Calculated properties

At the PBEsol+SOC level, ErIrSi₃ (I4mm) shows a density of states within about 0.2 eV of the Fermi energy of 1.351 states/eV per atom, a largest single-site spin moment (m_max) of 2.351 μB and a magnitude of the largest atomic orbital magnetic moment of 3.573 μB.
According to hybrid DFT (HSE06), Zr₄PSe₅ (C2/m) (+2.4% biaxial strain parallel to (001), zero out-of-plane strain) (remark: doubtful) has a density of states within about 0.2 eV of the Fermi energy of 0.258 states/eV per atom.
At the HSE03 level, SnHgS2 (R-3m) (at 1.5 GPa) shows a calculated E_gap of 0.00 eV.
According to SOGGA, La₂Zn₅Al₃ (P-4m2) (P = 3 GPa) has a volume per atom of 18.6 Å³ per atom.
At the DFT (PBEsol) level, Ni₄BSi (P4/mmm) shows a volume per atom of 10.6 Å³ per atom.
At the DFT (r2SCAN) level, H₄FeO₂Cl₂ (C2/m) (uniaxial [001] strain of +1.5%) (remark: doubtful: the run may have ended in a false, metastable or unconverged electronic or spin state) shows a largest single-site spin moment (m_max) of 3.656 μB, an energy difference ΔE with respect to the unstrained lattice of 18.99 meV/atom and a uniaxial stress (tension positive) of 1.651 GPa.
According to hybrid DFT (HSE06), MgBeMn₂Te₄ (R3m) (remark: not the ground state) has a formation enthalpy of -0.68 eV/atom.
According to r²SCAN+D3(BJ)+SOC, beta-oxygen (O) has a largest single-site spin moment (m_max) of 0.832 μB and a magnitude of the largest atomic orbital magnetic moment of 0.000 μB.
According to DFT (PBEsol), Na₂InBiI₆ (R3) ((0001) biaxial strain, ε = +0.5%) has a direction-averaged hole mass mh (harmonic mean) of 0.375 m0, an energy difference ΔE with respect to the unstrained lattice of 0.066 meV/atom and an avg. in-plane stress (+ = tension) of 0.071 GPa.
At the HSE12 level, PdZnIn₄ (P4/mmm) shows a calculated E_gap of 0.00 eV.
According to DFT (PBEsol), Ti5Te4 (I4/m) (-1% uniaxial strain along [110]) has a density of states within about 0.2 eV of the Fermi energy of 0.730 states/eV per atom, an energy difference ΔE with respect to the unstrained lattice of 0.811 meV/atom and a uniaxial stress (tension positive) of -1.195 GPa.
At the DFT (r2SCAN) level, Y₄C₃ (I-43d) (P = 4.5 GPa) shows an electron band mass of 0.18 m0.
At the PET-MAD-S 1.6 (machine-learned potential) level, Sn5SSe8Te (P3m1) (remark: doubtful: it includes the strain energy of another functional's geometry) shows a formation enthalpy of -0.38 eV/atom.
According to DFT (PBEsol), BaAl2Mn2O8 (P-3) has a magnetic moment per atom of 0.46 μB/atom.
At the DFT (r2SCAN) level, La2PdAs2 (P63/mmc) (at 1.5 GPa) shows a relative volume variation of -1.685 %.
According to MS1, La₂Y₃ScS₉ (P3m1) has an electron band mass of 2.15 m0.
According to DFT (r2SCAN), ZrSnS₄ (P-4m2) (uniaxial [001] strain of -3%) has a volume per atom of 23.5 Å³ per atom.
At the DFT (PBEsol) level, La₂Ru₂CPb₂ (C2/m) shows a density of states within about 0.2 eV of the Fermi energy of 0.578 states/eV per atom.
According to DFT (r2SCAN), Cs₂AuI₃Br₂ (P-1) has a volume per atom of 44.8 Å³ per atom.
According to TASK, Pb2Hf2ZrO8 (C2/m) has a direction-averaged hole mass mh (harmonic mean) of 0.816 m0.
At the HSE06+D3 level, Ga₃AlTeSe₃ (P3m1) ((0001) biaxial strain, ε = +0.5%) shows a volume per atom of 26.7 Å³ per atom.
At the PET-MAD-S 1.6 (machine-learned potential) level, Rb₄BeAsP (P1) shows an aggregate shear-wave velocity VS of 1.459 km/s and a Debye temperature from elastic constants of 146.3 K.
At the DFT (r2SCAN) level, Hf₅Ga₂C₃ (R-3m) ((10-10) biaxial strain, ε = +0.8%) shows a lattice parameter a of 3.279 Å, a lattice constant c of 50.03 Å, a ρ of 11.35 g/cm³, a mean NN distance of 2.392 Å, a shortest bond length from Hf to its first coordination sphere of 2.223 Å and a maximum distance from Hf to its first-shell neighbors of 2.358 Å.
At the DFT (LDA) level, As₄Se₂S₃ (C2/c) shows an energy at which optical absorption first reaches 10 per micrometre of 1.440 eV, a R at 589 nm of 38.78 %, an index of refraction n for 589 nm light of 3.763, an index of refraction n for 193 nm light of 1.785 and an absorption index k at 193 nm of 1.760.